Relaxed structures from a DFT study of these cases:
- the As-As pair (As on Si's site) in NiSi (Pnma); MnP type structure, 96-site supercell
- As on Si's site in NiSi (Pnma); MnP type structure, 96-site supercell

They can include metastable forms, forms that only their symmetry keeps from distorting, and reference structures, such as a clean host or a free molecule. Many lattices were held, and may come from another functional. Learned potentials proposed many of the starting structures, and made any amorphous part.

A supercell with As in place of Si and As in place of Si (2 As, 48 Ni and 46 Si atoms), relaxed in r2SCAN:
96
Lattice="0 0 -11.1399 0 -10.0301 -5.5699 -10.2255 0 -5.5699" pbc="T T T"
Ni -10.179 -9.187 -21.225
Si -9.311 -9.193 -19.026
Si -9.311 -5.852 -19.029
Ni -7.711 -7.515 -18.445
Ni -5.153 -7.515 -17.762
Si -6.758 -9.18 -17.175
Si -6.758 -5.851 -17.173
Si -8.582 -7.53 -16.251
Si -3.472 -7.523 -16.245
Si -8.584 -4.186 -16.244
Si -8.584 -0.829 -16.244
Ni -10.192 -9.175 -15.658
Ni -5.072 -9.196 -15.656
Ni -10.179 -5.858 -15.655
Ni -5.07 -5.852 -15.663
Ni -10.18 -2.508 -15.662
Ni -7.626 -9.201 -14.977
Ni -2.511 -9.185 -14.971
Ni -7.638 -5.872 -14.978
Ni -2.512 -5.853 -14.979
Ni -7.632 -2.508 -14.982
Si -6.027 -7.527 -14.391
Si -0.914 -7.525 -14.381
Si -6.068 -4.21 -14.429
Si -6.068 -0.805 -14.429
Si -9.311 -9.193 -13.459
Si -4.197 -9.192 -13.461
Si -9.311 -5.852 -13.457
Si -4.199 -5.877 -13.473
Si -9.331 -2.508 -13.484
As -4.167 -2.508 -13.465
Ni -7.711 -7.53 -12.875
Ni -2.595 -7.522 -12.871
Ni -7.724 -4.194 -12.883
Ni -2.572 -4.216 -12.859
Ni -7.724 -0.821 -12.883
Ni -2.572 -0.799 -12.859
Ni -5.153 -7.531 -12.192
Ni -0.04 -7.524 -12.191
Ni -5.145 -4.24 -12.193
Ni -0.037 -4.179 -12.191
Ni -5.145 -0.775 -12.193
Si -6.758 -9.194 -11.603
Si -1.641 -9.191 -11.607
Si -6.758 -5.866 -11.605
Si -1.634 -5.864 -11.593
As -6.744 -2.508 -11.581
Si -1.635 -2.508 -11.594
Si -8.582 -7.515 -10.681
Si -3.472 -7.522 -10.675
Si -3.458 -4.192 -10.658
Si -3.458 -0.823 -10.658
Si -8.627 -4.204 -10.647
Si -8.627 -0.811 -10.647
Ni -5.07 -9.193 -10.093
Ni -10.192 -5.87 -10.088
Ni -5.072 -5.849 -10.086
Ni -10.188 -2.508 -10.09
Ni -5.051 -2.508 -10.041
Ni -7.638 -9.174 -9.409
Ni -2.512 -9.192 -9.409
Ni -2.511 -5.86 -9.401
Ni -7.626 -5.844 -9.407
Ni -7.646 -2.508 -9.383
Ni -2.513 -2.508 -9.401
Si -6.027 -7.518 -8.821
Si -0.914 -7.52 -8.811
Si -6.019 -4.187 -8.792
Si -0.913 -4.184 -8.829
Si -6.019 -0.828 -8.792
Si -0.913 -0.831 -8.829
Si -4.199 -9.168 -7.903
Si -4.197 -5.853 -7.891
Si -9.32 -2.508 -7.884
Si -4.188 -2.508 -7.867
Ni -2.595 -7.523 -7.301
Ni -7.713 -4.181 -7.299
Ni -2.592 -4.188 -7.311
Ni -7.713 -0.834 -7.299
Ni -2.592 -0.827 -7.311
Ni -0.04 -7.522 -6.621
Ni -5.153 -4.188 -6.614
Ni -0.04 -4.175 -6.627
Ni -5.153 -0.827 -6.614
Ni -0.04 -0.841 -6.627
Si -1.637 -2.508 -6.057
Si -1.634 -9.181 -6.023
Si -1.641 -5.854 -6.037
Si -6.759 -2.508 -6.04
Si -3.458 -4.19 -5.127
Si -3.458 -0.825 -5.127
Ni -5.085 -2.508 -4.536
Ni -2.489 -2.508 -3.879
Si -0.902 -4.192 -3.253
Si -0.902 -0.823 -3.253
Ni -0.037 -0.836 -1.051

A supercell with As in place of Si and As in place of Si (2 As, 48 Ni and 46 Si atoms), relaxed in r2SCAN:
96
Lattice="0 0 -11.1399 0 -10.0301 -5.5699 -10.2255 0 -5.5699" pbc="T T T"
Ni -10.177 -9.186 -21.223
Si -9.31 -9.191 -19.03
Si -9.311 -5.852 -19.028
Ni -7.712 -7.521 -18.443
Ni -5.157 -7.51 -17.759
Si -6.749 -9.192 -17.184
Si -6.758 -5.858 -17.168
Si -8.587 -7.53 -16.25
Si -3.475 -7.516 -16.242
Si -8.58 -4.185 -16.242
Si -8.577 -0.831 -16.238
Ni -10.171 -9.175 -15.675
Ni -5.076 -9.188 -15.657
Ni -10.18 -5.849 -15.658
Ni -5.073 -5.843 -15.657
Ni -10.176 -2.509 -15.65
Ni -7.624 -9.199 -14.982
Ni -2.515 -9.18 -14.961
Ni -7.637 -5.868 -14.977
Ni -2.517 -5.845 -14.977
Ni -7.629 -2.509 -14.976
Si -6.024 -7.521 -14.391
Si -0.914 -7.518 -14.385
Si -6.068 -4.202 -14.41
Si -6.066 -0.812 -14.414
Si -4.203 -9.191 -13.458
Si -9.314 -5.853 -13.459
Si -4.204 -5.859 -13.462
Si -9.314 -2.51 -13.461
As -4.179 -2.512 -13.46
Si -9.27 -9.171 -13.439
Ni -7.701 -7.505 -12.873
Ni -2.598 -7.516 -12.875
Ni -7.714 -4.175 -12.867
Ni -2.575 -4.21 -12.857
Ni -7.709 -0.844 -12.877
Ni -2.599 -0.786 -12.807
Ni -5.158 -7.525 -12.192
Ni -0.041 -7.521 -12.192
Ni -5.167 -4.199 -12.175
Ni -0.038 -4.17 -12.188
Ni -5.166 -0.818 -12.177
Si -6.758 -9.189 -11.608
Si -1.642 -9.188 -11.621
Si -1.635 -5.859 -11.596
Si -6.752 -5.844 -11.6
Si -6.769 -2.511 -11.585
Si -1.642 -2.512 -11.568
Si -8.581 -7.516 -10.682
Si -3.478 -7.514 -10.684
Si -8.59 -4.181 -10.666
Si -3.471 -4.185 -10.659
Si -8.569 -0.833 -10.695
Si -3.481 -0.829 -10.634
Ni -5.075 -9.204 -10.092
Ni -10.181 -5.863 -10.09
Ni -5.072 -5.852 -10.087
Ni -10.172 -2.525 -10.103
Ni -5.079 -2.51 -10.078
Ni -7.637 -9.177 -9.411
Ni -2.537 -9.164 -9.423
Ni -7.626 -5.852 -9.406
Ni -2.515 -5.858 -9.405
Ni -7.63 -2.5 -9.403
Ni -2.516 -2.514 -9.392
Si -6.028 -7.522 -8.821
Si -0.908 -7.515 -8.818
Si -6.028 -4.182 -8.82
Si -0.91 -4.183 -8.821
Si -6.024 -0.834 -8.819
Si -0.91 -0.832 -8.824
Si -4.218 -9.174 -7.89
Si -4.199 -5.856 -7.895
Si -9.273 -2.531 -7.866
Si -4.203 -2.511 -7.886
Ni -2.596 -7.528 -7.302
Ni -7.702 -4.196 -7.299
Ni -2.597 -4.194 -7.319
Ni -7.709 -0.835 -7.304
Ni -2.597 -0.829 -7.318
Ni -0.04 -7.53 -6.623
Ni -5.161 -4.188 -6.627
Ni -0.037 -4.185 -6.623
Ni -5.162 -0.834 -6.629
Ni -0.034 -0.833 -6.631
Si -1.632 -2.514 -6.076
Si -1.644 -9.17 -5.993
Si -1.638 -5.858 -6.038
Si -6.761 -2.512 -6.042
Si -3.468 -4.203 -5.147
Si -3.47 -0.832 -5.142
Ni -5.09 -2.504 -4.537
Ni -2.514 -2.558 -3.903
Si -0.895 -4.2 -3.249
As -0.934 -0.832 -3.249
Ni -0.022 -0.839 -1.033
